Pt with Si in solid solution (700 K) was studied in r²SCAN, where its segregation energy at the deepest site equals -1.51 eV and its volume added per dissolved atom equals -2.89 Å³.
Al with Ru in solid solution (650 K) was studied in r²SCAN, where its segregation energy at the deepest site equals -0.571 eV and its volume added per dissolved atom equals -7.59 Å³.